Relaxed structures from a DFT study of a Ge vacancy near the interface of SiO2 on relaxed Si0.25Ge0.75(001)

They can include metastable forms and reference structures, such as a clean host or a free molecule. Learned potentials proposed many of the starting structures, and made any amorphous part.

A periodic cell (Ge139H8O144Si132, charge -2), relaxed in HSE06:
423
Lattice="11.2212 11.2212 0 -11.2212 11.2212 0 0.0683 0.5976 30.4881" pbc="T T T"
O -0.684 5.601 0.126
O -0.682 16.806 0.115
O -0.115 0.341 0.372
O -0.108 11.551 0.365
Ge 1.637 7.452 0.535
O -5.86 9.309 0.482
O 5.363 9.297 0.472
O -7.658 11.13 0.454
O 3.556 11.11 0.506
Ge -4.563 12.413 0.522
Ge 6.623 12.418 0.546
Ge 1.647 18.652 0.52
Si 4.777 4.841 0.744
Si 0.953 1.499 0.818
Si -4.552 6.397 0.769
Si 10.06 10.391 0.842
Si 0.949 12.715 0.822
Si 4.78 16.061 0.751
Si -4.552 17.613 0.764
Si -1.604 4.534 0.935
Si -1.161 10.393 0.851
Si -1.601 15.73 0.917
Si -5.35 8.387 1.747
Si 5.859 8.384 1.748
Si -8.479 11.611 1.827
Ge 2.882 5.834 1.897
Si 2.722 11.613 1.864
Ge 2.885 17.04 1.9
Ge 0.064 8.678 2.013
Ge 8.314 11.43 2.046
Ge -5.576 14.174 1.95
Ge 5.61 14.172 1.99
Ge 0.069 19.88 1.982
Ge -0.178 3.064 2.12
Ge -2.898 11.434 2.057
Ge -0.184 14.27 2.124
Ge -2.92 5.796 2.375
Ge -2.922 16.981 2.351
Ge -6.944 7.282 3.297
Ge 4.259 7.299 3.305
Ge -4.185 9.837 3.348
Ge 7.025 9.842 3.345
Ge -9.653 10.037 3.321
Ge -7.079 12.845 3.341
Ge 1.433 4.433 3.361
Ge 1.529 10.072 3.381
Ge 4.089 12.857 3.403
Ge 1.432 15.636 3.362
Ge -1.386 18.511 3.45
Ge -1.529 1.62 3.524
Ge -1.396 7.342 3.502
Ge -1.545 12.854 3.546
Ge -4.228 15.425 3.612
Ge 7 15.429 3.606
Ge 0.027 0.155 4.749
Ge -5.644 11.332 4.696
Ge 5.549 11.329 4.714
Si 2.808 3.031 4.776
Ge 0.01 5.823 4.81
Ge 5.544 5.78 4.794
Si -8.326 8.635 4.762
Si 8.449 8.632 4.849
Si 2.876 8.654 4.781
Ge -0.025 11.405 4.829
Ge 0.006 17.012 4.797
Ge 5.554 16.985 4.799
Si -2.772 8.704 4.926
Si 2.722 14.241 4.865
Si -2.798 2.954 5.007
Si -2.817 14.18 5.033
Ge 1.43 1.603 6.145
Ge 1.463 18.449 6.132
Si -1.374 4.396 6.217
Si 4.154 4.396 6.177
Ge -4.179 7.181 6.162
Ge 7.029 7.194 6.164
Ge 1.432 7.277 6.172
Si -6.997 9.984 6.153
Si 4.175 10.015 6.19
Si 9.854 9.992 6.173
Ge -4.239 12.691 6.232
Ge 6.979 12.719 6.205
Si -1.376 15.622 6.234
Si 4.157 15.602 6.181
Si -1.455 10.139 6.324
Ge 1.253 12.89 6.311
Ge 5.594 8.622 7.549
Ge -5.624 14.227 7.535
Ge 0.023 2.995 7.577
Ge -2.77 5.781 7.596
Ge 2.805 5.804 7.572
Ge -5.595 8.61 7.551
Ge -0.022 8.678 7.598
Ge 8.459 11.349 7.585
Ge -8.367 11.389 7.555
Ge 2.767 11.415 7.587
Ge 5.569 14.195 7.566
Ge -2.808 16.984 7.574
Ge 2.817 17.001 7.574
Ge 0.016 19.818 7.57
Ge -2.734 11.639 7.87
Ge -0.268 14.22 7.864
Ge -1.383 1.581 8.994
Ge 1.447 4.362 9.007
Ge -7.001 7.205 8.976
Ge -1.403 7.223 9.02
Ge 4.235 7.187 8.992
Ge 7.056 9.945 8.999
Ge -9.761 9.971 8.995
Ge -4.157 9.975 8.97
Ge -6.984 12.808 8.998
Ge 4.18 12.814 9.023
Ge -3.952 15.329 8.989
Ge 1.43 15.581 8.986
Ge 7.045 15.558 8.99
Ge -1.391 18.391 8.995
Ge 1.326 10.097 9.076
Si -2.054 13.553 9.772
Ge -5.507 16.875 10.293
Ge -0.002 5.749 10.394
Si -2.797 8.616 10.407
Si 2.82 8.619 10.383
Ge -5.557 11.368 10.403
Ge 5.638 11.38 10.391
Ge -0.223 11.634 10.403
Si -8.357 14.207 10.389
Si 2.82 14.22 10.418
Si 8.468 14.191 10.388
Ge 0.022 16.953 10.406
Ge 5.608 16.982 10.381
Si -2.779 19.788 10.385
Si 2.861 19.805 10.398
Ge 0.032 22.597 10.407
Ge -3.873 12.786 11.534
Si -1.329 15.31 11.541
Si 4.259 9.939 11.737
Si -6.969 9.962 11.739
Si -1.379 9.968 11.735
Si -6.937 15.557 11.72
Ge -4.156 18.328 11.732
Si -1.407 21.173 11.72
Si -1.391 4.332 11.766
Ge 1.48 7.138 11.75
Ge -4.185 7.185 11.766
Ge -9.746 12.828 11.786
Ge 1.464 12.792 11.805
Ge 7.083 12.811 11.786
Si 4.213 15.585 11.758
Ge 1.46 18.376 11.756
Ge -5.41 14.2 12.997
Ge -2.717 16.783 12.983
Ge -2.788 5.722 13.138
Ge -0.015 8.53 13.068
Ge 5.618 8.526 13.146
Ge -8.297 11.372 13.133
Ge 2.939 11.361 13.137
Ge -0.033 19.758 13.075
Ge 0.031 3.006 13.203
Ge 2.883 5.685 13.165
Ge -5.629 8.574 13.187
Ge -2.729 11.33 13.164
Ge 8.496 11.35 13.168
Ge 0.059 14.226 13.2
Ge 5.658 14.273 13.154
Ge 2.835 16.93 13.204
Ge 1.422 9.935 14.402
Ge 1.406 21.169 14.404
Ge -1.358 7.078 14.537
Ge 7.108 9.879 14.546
Ge -6.784 12.808 14.481
Ge -1.372 18.222 14.461
Ge 4.159 7.176 14.609
Ge -4.108 9.896 14.575
Ge -1.352 12.795 14.594
Ge 4.361 12.804 14.568
Ge 9.854 12.811 14.615
Ge -4.17 15.629 14.595
Ge 4.144 18.41 14.625
Ge 1.489 4.33 14.692
Ge 1.468 15.547 14.724
Ge 7.013 15.671 14.669
Si -2.686 8.502 15.931
Si 2.681 8.579 15.91
Ge 0.117 11.332 15.924
Si -2.683 19.682 15.87
Si 2.669 19.813 15.913
Ge 0.108 22.564 15.927
Ge 5.786 11.335 15.973
Ge -5.436 11.352 15.972
Si -8.258 14.075 15.959
Si 2.916 14.078 16.033
Si -2.763 14.211 15.952
Si 8.439 14.225 15.973
Ge 0.044 5.797 16.113
Ge 0.029 17.025 16.106
Ge -5.606 17.11 16.073
Ge 5.582 17.139 16.126
Ge -7.43 10.373 17.002
Ge 3.793 10.359 17.014
Si -0.882 9.505 17.09
Si -9.138 12.088 17.068
Si 2.072 12.07 17.106
Si -0.896 20.715 17.055
Si 0.845 7.818 17.243
Si 0.832 19.043 17.234
Si -3.981 12.765 17.318
Si 7.229 12.754 17.321
Si -6.915 15.501 17.326
Si -4.137 7.365 17.42
Si 4.291 15.509 17.363
Si -4.132 18.577 17.391
Ge -1.294 4.186 17.467
Ge -1.296 15.406 17.456
H -0.288 3.139 17.97
H -0.275 14.374 17.959
O -2.794 12.13 18.297
O 8.427 12.134 18.294
O 3.329 5.053 18.449
O -3.466 6.252 18.391
O 6.527 8.517 18.435
O -3.459 17.472 18.369
O -4.705 8.524 18.459
H -7.243 10.031 18.48
H 3.99 10.006 18.486
Si -5.651 13.884 18.506
Si 5.565 13.881 18.517
O 3.328 16.29 18.489
O -1.3 9.952 18.628
O -1.341 21.148 18.591
O -9.337 12.062 18.731
O 1.884 12.029 18.771
O 1.029 7.697 18.9
O -6.832 12.824 18.939
O 1.011 18.921 18.892
O 4.384 12.827 18.964
Si -2.319 5.472 19.212
Si -2.321 16.69 19.199
Si 9.025 11.066 19.347
Si -2.189 11.079 19.363
O 0.93 5.212 19.628
O 0.92 16.437 19.64
Si 2.424 4.626 19.72
Si -8.264 12.811 19.68
Si 2.949 12.812 19.702
Si 2.41 15.847 19.743
O -1.256 6.571 19.775
O 2.304 14.268 19.848
O -1.267 17.794 19.774
O 2.325 3.048 19.854
Si -4.54 9.147 19.942
Si 6.678 9.139 19.921
O -5.021 14.401 19.909
O 6.232 14.39 19.907
Si 0.343 6.684 19.957
O -3.48 10.356 20.032
O 7.733 10.354 20.022
Si 0.332 17.911 19.955
O 9.994 11.805 20.444
O -3.049 4.801 20.509
O -5.982 9.687 20.48
O 5.236 9.682 20.457
O -1.235 11.829 20.465
O -3.055 16.017 20.491
O -4.06 8.003 21.003
O 7.157 8.001 20.99
Si -4.504 15.479 20.968
Si 6.723 15.472 20.973
O 5.604 16.638 21.049
O -5.607 16.658 21.049
O 3.023 5.147 21.114
O -8.013 12.206 21.143
O 3.009 16.356 21.144
O 3.205 12.234 21.175
O 4.001 7.524 21.28
O 4.005 18.736 21.282
O 0.674 7.125 21.474
O 0.669 18.354 21.47
Si 4.249 5.986 21.693
Si -6.771 9.001 21.725
Si 4.45 9.012 21.713
Si 4.246 17.196 21.702
Si -0.638 11.479 21.937
Si 10.588 11.472 21.922
O -8.062 9.839 22.19
O 3.16 9.851 22.18
O -1.141 9.971 22.185
O -10.245 11.465 22.164
O 0.972 11.467 22.18
O -1.128 21.186 22.178
Si -8.637 11.354 22.349
Si 2.581 11.36 22.364
O -4.371 14.717 22.375
O 6.849 14.708 22.379
Si -4.271 8 22.608
Si 6.95 8.011 22.596
O -5.657 8.809 22.913
O 5.566 8.826 22.899
O -1.286 12.481 23.022
O 9.94 12.482 23.002
Si 0.514 6.897 23.059
Si 0.513 18.114 23.053
O -4.328 6.492 23.169
O -4.331 17.729 23.169
O 4.217 5.82 23.301
O 4.221 17.04 23.312
O -0.194 5.489 23.4
O -3.052 8.678 23.368
O 8.167 8.695 23.353
O -0.192 16.703 23.392
Si -1.538 9.148 23.499
Si -1.534 20.366 23.491
O -0.451 8.001 23.709
O -0.459 19.21 23.705
O 1.937 6.993 23.799
O -8.104 11.886 23.784
O 3.114 11.876 23.806
O 1.936 18.208 23.795
Si -4.641 14.282 23.897
Si 6.585 14.269 23.9
O -6.006 13.448 24.063
O 5.226 13.426 24.068
Si -1.874 13.186 24.347
O 7.754 13.246 24.331
Si 9.362 13.182 24.336
O -3.482 13.25 24.334
O -1.319 3.456 24.386
O -1.337 14.682 24.386
Si 3.218 6.304 24.48
Si 3.216 17.524 24.485
Si -1.076 5.004 24.663
Si -4.052 5.924 24.662
Si -1.079 16.228 24.656
Si -4.05 17.159 24.66
O -2.454 5.828 24.834
O -1.549 10.055 24.798
O 6.566 15.64 24.784
O -4.653 15.654 24.78
O -2.451 17.064 24.825
O -1.535 21.27 24.792
Si -7.128 12.608 24.862
Si 4.096 12.603 24.874
O 2.815 5.018 25.352
O 3.946 7.393 25.42
O 2.811 16.242 25.361
O 3.939 18.614 25.426
O -4.699 6.984 25.715
O 6.529 6.997 25.717
O -1.419 12.434 25.705
O 9.823 12.428 25.69
O -8.016 13.671 25.681
O 3.213 13.677 25.684
O -6.47 11.583 25.947
O -0.262 5.191 26.035
Si -1.004 10.907 26.012
Si 10.233 10.902 26.003
O 4.75 11.584 25.966
O -0.262 16.406 26.027
O 0.607 10.779 26.123
O 0.624 21.994 26.12
Si 3.222 3.879 26.411
Si -6.036 7.597 26.438
Si 5.187 7.6 26.438
Si 3.226 15.104 26.418
O -6.008 9.164 26.862
O 5.206 9.165 26.875
O -6.574 15.412 27.096
O 4.653 15.418 27.099
Si -6.713 10.591 27.224
Si 4.495 10.589 27.237
O -1.651 10.316 27.369
O 9.583 10.311 27.36
O -8.32 10.446 27.382
O 2.888 10.437 27.376
Si -9.801 11.037 27.51
Si 1.411 11.038 27.509
O 2.172 3.845 27.61
Si -0.503 5.103 27.623
O 2.181 15.065 27.62
Si -0.506 16.32 27.614
O 4.99 6.717 27.776
O -9.908 12.612 27.799
O 1.318 12.613 27.798
O 4.992 17.941 27.781
O -2.005 5.598 27.984
O -2.009 16.816 27.969
O -0.289 3.571 28.149
O -0.285 14.792 28.147
Si -5.996 16.398 28.234
Si 5.231 16.401 28.239
O 0.57 6.106 28.314
O 0.566 17.327 28.299
Si 1.163 2.876 28.389
Si 1.167 14.096 28.393
O -4.434 16.001 28.353
O 6.794 16.007 28.358
Si -0.933 9.771 28.714
O 0.624 10.252 28.682
O -6.185 11.164 28.662
O 5.003 11.167 28.68
Si -0.925 20.99 28.708
O 0.632 21.469 28.68
O -0.884 8.174 28.864
O -0.882 19.394 28.87
Si -3.164 5.459 29.101
Si -3.167 16.673 29.09
Si 0.162 7.107 29.53
Si 0.164 18.318 29.524
O -6.716 16.226 29.666
O 4.516 16.221 29.672
O -3.71 6.854 29.764
H -3.818 13.556 29.754
H 7.346 13.597 29.783
O -3.712 18.067 29.757
O 1.542 2.842 29.947
O 9.487 10.408 29.939
O -1.737 10.399 29.953
O 1.544 14.057 29.951
O -2.576 4.512 30.294
Si -6.132 11.348 30.306
Si 5.069 11.342 30.324
O -2.569 15.715 30.268
H 2.706 9.063 30.467
H 2.72 20.261 30.453

A periodic cell (Ge139H8O144Si132, charge -3, net moment 1 μB), relaxed in HSE06:
423
Lattice="11.2212 11.2212 0 -11.2212 11.2212 0 0.0683 0.5976 30.4881" pbc="T T T"
O -0.686 5.581 0.11
O -0.676 16.785 0.102
O -0.102 0.316 0.362
O -0.096 11.534 0.357
Ge 1.654 7.426 0.524
O -5.851 9.281 0.461
O 5.371 9.283 0.464
O -7.649 11.105 0.459
O 3.569 11.106 0.476
Ge -4.551 12.39 0.519
Ge 6.646 12.4 0.535
Ge 1.658 18.633 0.523
Si 4.791 4.823 0.741
Si 4.785 16.04 0.746
Si 0.965 1.473 0.814
Si -4.546 6.373 0.76
Si -1.148 10.375 0.845
Si 10.073 10.37 0.844
Si 0.958 12.698 0.824
Si -4.541 17.599 0.762
Si -1.595 4.498 0.914
Si -1.592 15.711 0.913
Si -5.342 8.368 1.737
Si 5.871 8.369 1.74
Si -8.468 11.592 1.831
Si 2.738 11.587 1.847
Ge 2.899 5.812 1.893
Ge -5.564 14.153 1.946
Ge 2.89 17.017 1.903
Ge 0.082 8.651 1.994
Ge 8.329 11.413 2.045
Ge 5.623 14.149 1.976
Ge 0.079 19.861 1.986
Ge -0.16 3.042 2.11
Ge -2.884 11.413 2.055
Ge -0.178 14.252 2.124
Ge -2.912 16.964 2.348
Ge -2.916 5.746 2.352
Ge -6.937 7.265 3.293
Ge 4.279 7.277 3.301
Ge -4.177 9.813 3.338
Ge 7.036 9.826 3.34
Ge -9.643 10.02 3.326
Ge -7.058 12.817 3.342
Ge 1.455 4.404 3.357
Ge 1.551 10.044 3.355
Ge 4.103 12.837 3.383
Ge 1.436 15.615 3.37
Ge -1.518 1.608 3.521
Ge -1.381 7.283 3.454
Ge -1.373 18.487 3.454
Ge -1.527 12.827 3.551
Ge -4.209 15.397 3.608
Ge 6.995 15.408 3.606
Ge -5.608 11.327 4.711
Ge 5.557 11.313 4.704
Ge 0.037 0.145 4.75
Si 2.835 3.008 4.775
Ge 0.027 5.794 4.793
Ge 5.566 5.756 4.789
Si -8.315 8.62 4.768
Si 2.893 8.631 4.769
Si 8.46 8.617 4.844
Ge 0.005 11.362 4.809
Ge 0.003 16.984 4.816
Ge 5.549 16.966 4.806
Si -2.751 8.629 4.867
Si 2.734 14.205 4.851
Si -2.793 2.939 5.003
Si -2.802 14.159 5.037
Ge 1.443 1.593 6.145
Si -6.975 9.971 6.149
Ge 1.469 18.43 6.134
Si -1.368 4.384 6.209
Si 4.196 4.361 6.184
Ge -4.175 7.167 6.153
Ge 1.457 7.238 6.154
Ge 7.044 7.179 6.162
Si -1.444 10.037 6.236
Si 4.184 10.002 6.181
Si 9.857 9.985 6.171
Ge 6.977 12.71 6.201
Si 4.141 15.586 6.181
Ge -4.137 12.616 6.27
Ge 1.258 12.876 6.293
Si -1.343 15.558 6.262
Ge 5.603 8.611 7.542
Ge -5.572 14.174 7.53
Ge 0.031 2.988 7.573
Ge -2.765 5.771 7.589
Ge 2.832 5.775 7.562
Ge -5.567 8.617 7.562
Ge 0.011 8.644 7.565
Ge 8.459 11.344 7.582
Ge -8.348 11.381 7.551
Ge 2.761 11.385 7.572
Ge 5.56 14.183 7.563
Ge -2.77 16.98 7.562
Ge 2.787 16.968 7.596
Ge 0.025 19.816 7.567
Ge -2.469 11.602 7.829
Ge -0.362 14.037 7.907
Ge -4.059 10.01 8.905
Ge -1.384 1.58 8.99
Ge 1.452 4.361 9.004
Ge -7.001 7.197 8.958
Ge -1.394 7.221 9.003
Ge 4.22 7.2 8.988
Ge -9.752 9.973 8.992
Ge 7.046 9.95 8.999
Ge -6.971 12.809 9.001
Ge 4.155 12.808 9.013
Ge -4.072 15.482 8.999
Ge 1.357 15.51 8.956
Ge 7.04 15.553 8.981
Ge -1.39 18.404 9.002
Ge 1.347 10.049 9.079
Si -2.428 14.051 10.136
Ge -0.28 11.633 10.187
Ge -5.568 16.947 10.337
Ge -0.001 5.751 10.388
Si -8.341 8.594 10.391
Si -2.79 8.618 10.394
Si 2.823 8.609 10.373
Ge -5.501 11.373 10.359
Ge 5.621 11.387 10.387
Si -8.352 14.211 10.388
Si 2.79 14.219 10.411
Si 8.463 14.192 10.385
Ge 0.029 16.962 10.398
Ge 5.601 16.979 10.374
Si -2.785 19.804 10.388
Ge 0.036 22.601 10.403
Ge -3.976 12.843 11.643
Ge -4.184 7.187 11.747
Si -6.935 9.983 11.715
Si -1.347 9.995 11.666
Si 4.228 9.962 11.739
Ge 1.385 12.761 11.719
Si -1.383 15.514 11.71
Si -6.969 15.583 11.742
Si 4.197 15.583 11.744
Ge 1.467 18.389 11.745
Si -1.408 21.186 11.723
Si -1.394 4.335 11.761
Ge 1.463 7.155 11.75
Ge -9.744 12.835 11.785
Ge 7.071 12.817 11.781
Ge -4.184 18.386 11.757
Ge -2.794 5.728 13.132
Ge -0.042 8.555 13.054
Ge -2.699 11.347 13.128
Ge -8.28 11.384 13.12
Ge 2.888 11.402 13.111
Ge -5.474 14.25 13.07
Ge 5.643 14.28 13.15
Ge -2.765 16.919 13.102
Ge -0.026 19.776 13.074
Ge 0.028 3.013 13.202
Ge 2.853 5.708 13.179
Ge -5.622 8.581 13.173
Ge 5.589 8.574 13.164
Ge 8.489 11.364 13.168
Ge 0.047 14.227 13.178
Ge 2.833 16.939 13.197
Ge 1.404 9.952 14.389
Ge 1.417 21.188 14.394
Ge -1.368 7.093 14.529
Ge -4.102 9.924 14.544
Ge -6.823 12.831 14.516
Ge -1.374 18.308 14.523
Ge 4.141 7.198 14.617
Ge 7.095 9.911 14.561
Ge -1.363 12.818 14.592
Ge 4.335 12.816 14.559
Ge 9.85 12.821 14.617
Ge -4.199 15.67 14.643
Ge 4.141 18.425 14.617
Ge 1.47 4.344 14.703
Ge 1.452 15.555 14.707
Ge 7.004 15.677 14.662
Si -2.699 8.521 15.917
Si 2.659 8.602 15.907
Ge 0.102 11.345 15.919
Si -2.696 19.744 15.917
Si 2.666 19.829 15.913
Ge 0.114 22.576 15.923
Ge -5.439 11.363 15.962
Ge 5.768 11.366 15.979
Si -8.287 14.095 15.989
Si 2.899 14.096 16.03
Si -2.774 14.23 15.96
Si 8.43 14.234 15.974
Ge 0.023 5.812 16.113
Ge 5.586 5.924 16.107
Ge 0.028 17.043 16.113
Ge 5.573 17.15 16.121
Ge -7.432 10.388 17.005
Ge 3.778 10.377 17.013
Si -0.896 9.517 17.084
Si -9.146 12.103 17.085
Si 2.055 12.085 17.102
Si -0.892 20.746 17.082
Si 0.83 7.83 17.242
Si 0.83 19.06 17.244
Si -3.993 12.775 17.315
Si 7.221 12.77 17.33
Si -6.933 15.52 17.345
Si -4.147 7.382 17.411
Si 7.075 7.384 17.409
Si 4.277 15.524 17.362
Ge -1.304 4.196 17.465
Ge -1.306 15.429 17.462
H -0.301 3.151 17.977
H -0.288 14.399 17.974
O -2.81 12.141 18.303
O 8.417 12.155 18.316
O -3.467 6.274 18.384
O -3.466 17.502 18.386
O 3.312 5.053 18.481
O -4.715 8.536 18.459
O 6.509 8.542 18.454
H -7.242 10.045 18.482
H 3.97 10.023 18.487
Si -5.656 13.899 18.505
Si 5.552 13.896 18.515
O 3.322 16.3 18.502
O -1.32 9.957 18.626
O -1.306 21.195 18.622
O 1.868 12.038 18.77
O -9.345 12.074 18.75
O 1.017 7.698 18.901
O 1.017 18.938 18.903
O -6.84 12.848 18.958
O 4.369 12.84 18.957
Si -2.329 5.484 19.204
Si -2.325 16.716 19.207
Si -2.204 11.087 19.361
Si 9.027 11.095 19.366
O 0.91 5.21 19.643
Si 2.404 4.629 19.747
Si -8.271 12.82 19.699
Si 2.936 12.819 19.697
O 0.918 16.454 19.661
O -1.269 6.581 19.782
Si 2.404 15.853 19.753
O -1.266 17.816 19.782
O 2.314 3.052 19.905
Si -4.55 9.154 19.942
Si 6.678 9.159 19.937
O 2.286 14.273 19.852
O -4.996 14.41 19.898
O 6.204 14.397 19.916
Si 0.33 6.69 19.958
O -3.493 10.367 20.038
O 7.744 10.363 20.038
Si 0.332 17.932 19.964
O -3.061 4.806 20.497
O -5.993 9.686 20.487
O 5.242 9.708 20.484
O -1.243 11.831 20.463
O 9.984 11.839 20.471
O -3.058 16.047 20.506
O -4.066 8.01 21.003
O 7.153 8.01 20.997
Si -4.503 15.487 20.967
Si 6.717 15.476 20.973
O 2.997 5.173 21.136
O -5.626 16.647 21.051
O 5.606 16.647 21.061
O -8.011 12.194 21.153
O 3.199 12.237 21.169
O 3.01 16.344 21.159
O 4.014 7.536 21.29
O 3.992 18.732 21.285
O 0.667 7.132 21.475
O 0.666 18.381 21.48
Si 4.241 5.994 21.702
Si -6.781 8.996 21.729
Si 4.458 9.022 21.73
Si 4.243 17.195 21.71
Si -0.639 11.476 21.93
Si 10.585 11.482 21.938
O -8.073 9.83 22.2
O 3.164 9.856 22.194
O -1.137 9.966 22.178
O -10.248 11.466 22.176
O 0.971 11.465 22.175
O -1.14 21.195 22.185
Si -8.64 11.347 22.358
Si 2.58 11.366 22.362
O -4.369 14.716 22.37
O 6.859 14.711 22.378
Si -4.274 8.005 22.607
Si 6.951 8.004 22.601
O -5.667 8.801 22.917
O 5.576 8.83 22.915
O -1.284 12.477 23.019
O 9.946 12.483 23.03
Si 0.507 6.896 23.057
Si 0.516 18.133 23.062
O -4.315 6.497 23.169
O -4.341 17.718 23.162
O 4.212 5.828 23.31
O 4.228 17.043 23.32
O -0.195 5.482 23.395
O -3.064 8.7 23.367
O 8.184 8.656 23.36
O -0.204 16.728 23.39
Si -1.542 9.151 23.494
Si -1.533 20.374 23.5
O -0.47 7.99 23.705
O -0.431 19.244 23.73
O 1.927 6.996 23.804
O -8.104 11.878 23.792
O 3.112 11.888 23.801
O 1.943 18.208 23.798
Si -4.638 14.276 23.891
Si 6.587 14.274 23.899
O -5.997 13.431 24.051
O 5.22 13.442 24.064
Si -1.865 13.187 24.344
O 7.745 13.24 24.336
O -3.473 13.254 24.332
O -1.337 3.46 24.395
Si 9.354 13.183 24.356
O -1.322 14.682 24.372
Si 3.209 6.308 24.486
Si 3.217 17.518 24.491
Si -1.075 5.006 24.663
Si -4.044 5.929 24.662
Si -1.081 16.23 24.652
Si -4.057 17.15 24.654
O -2.446 5.84 24.838
O -1.538 10.061 24.789
O -4.662 15.646 24.776
O 6.578 15.644 24.782
O -2.459 17.053 24.823
O -1.57 21.291 24.791
Si -7.122 12.603 24.861
Si 4.099 12.607 24.87
O 2.807 5.021 25.356
O 3.936 7.396 25.428
O 2.803 16.23 25.355
O 3.938 18.602 25.441
O -4.696 6.987 25.712
O 6.522 6.99 25.708
O -1.41 12.436 25.702
O 9.811 12.434 25.714
O -8.004 13.676 25.67
O 3.215 13.671 25.69
O -6.464 11.582 25.948
O -0.248 5.183 26.027
Si -0.991 10.908 26.006
Si 10.219 10.902 26.01
O 4.762 11.582 25.951
O -0.261 16.404 26.021
O 0.621 10.783 26.112
O 0.61 21.986 26.108
Si 3.228 3.88 26.409
Si -6.031 7.592 26.443
Si 5.186 7.598 26.436
Si 3.227 15.1 26.418
O -6.005 9.161 26.859
O 5.217 9.164 26.863
O -6.566 15.418 27.084
O 4.658 15.424 27.083
Si -6.714 10.585 27.221
Si 4.509 10.588 27.227
O -1.635 10.306 27.36
O 9.579 10.297 27.364
O -8.322 10.434 27.356
O 2.902 10.439 27.363
Si -9.802 11.026 27.494
Si 1.424 11.035 27.501
O 2.185 3.832 27.612
Si -0.494 5.09 27.615
O 2.191 15.061 27.626
Si -0.498 16.313 27.61
O 4.997 6.716 27.776
O -9.9 12.602 27.778
O 1.327 12.609 27.794
O 5.008 17.938 27.788
O -1.998 5.583 27.964
O -2.001 16.807 27.963
O -0.279 3.557 28.136
O -0.277 14.784 28.136
Si -5.986 16.396 28.23
Si 5.241 16.392 28.235
O 0.579 6.09 28.305
O -4.424 15.997 28.339
O 6.802 15.988 28.341
O 0.578 17.318 28.291
Si 1.172 2.861 28.383
Si 1.174 14.09 28.395
Si -0.917 9.758 28.706
O 0.639 10.24 28.668
O -6.195 11.156 28.658
O 5.025 11.161 28.666
Si -0.92 20.975 28.708
O 0.636 21.46 28.667
O -0.867 8.161 28.852
O -0.87 19.379 28.862
Si -3.154 5.436 29.086
Si -3.157 16.662 29.086
Si 0.173 7.089 29.525
Si 0.175 18.304 29.522
H -3.817 13.531 29.744
O -6.705 16.215 29.658
O 4.523 16.202 29.663
O -3.701 6.826 29.753
H 7.373 13.563 29.766
O -3.701 18.056 29.752
O 1.55 2.815 29.938
O -1.723 10.386 29.942
O 9.495 10.387 29.942
O 1.547 14.048 29.951
O -2.556 4.475 30.26
Si -6.125 11.328 30.307
Si 5.087 11.33 30.315
O -2.563 15.7 30.26
H 2.723 9.028 30.439
H 2.725 20.242 30.445
